Crystal; System; Method; Remark; Mean Br-Al ICOHP for added Br bonded to 1 Al [eV]; Mean Br-Al bond order (ICOBI) for added Br bonded to 1 Al
initially bare Al(110), after adsorbing 2.2 Br per nm²; 0.90 nm² cell; r2SCAN+rVV10; from a provisional projection; -6.15; 0.85